DFT results

Cr5 Nb6 Ni1 in Immm, -2.4% axial strain in the [001] direction
functional: HSE
calculated band-gap energy: 0.0 eV